Calculated properties

- 4H-SiC, Si on the C site complexed with a vanadium-for-Si substitution, 4H structure, charge state 0, defect slightly distorted from C_3v to Cs: HSE06 at r²SCAN's lattice average Si–Si bond length over 3 bonds to the defect Si 2.184 Å